- ZnPd3Y4 (space group Pmm2): DFT-r2SCAN 4d orbital population per Y atom (occupied states) 2.0, band center ε_4d − EF of occupied Y states -2.03 eV, 4d orbital population per Pd atom (occupied states) 9.3, band center ε_4d − EF of occupied Pd states -3.45 eV, 3d orbital population per Zn atom (occupied states) 9.9, band center ε_3d − EF of occupied Zn states -7.37 eV
- C24H26N4O6S2 (space group P-1): r2SCAN+rVV10 2p orbital population per N atom (occupied states) 3.5, band center ε_2p − E_VBM of occupied N states -6.36 eV, 3p orbital population per S atom (occupied states) 1.4, band center ε_3p − E_VBM of occupied S states -7.11 eV
- Al2Ir2Co2MnZr (space group P-4m2): DFT-r2SCAN 4d orbital population per Zr atom (occupied states) 3.2, band center ε_4d − EF of occupied Zr states -3.20 eV, 3d orbital population per Mn atom (occupied states) 5.6, band center ε_3d − EF of occupied Mn states -2.46 eV, 3d orbital population per Co atom (occupied states) 7.9, band center ε_3d − EF of occupied Co states -1.80 eV
- Y4Zn2In5 (space group P2/m): DFT-r2SCAN 4d orbital population per Y atom (occupied states) 2.3, band center ε_4d − EF of occupied Y states -1.88 eV, 3d orbital population per Zn atom (occupied states) 9.9, band center ε_3d − EF of occupied Zn states -7.41 eV, 5s orbital population per In atom (occupied states) 1.2, band center ε_5s − EF of occupied In states -5.63 eV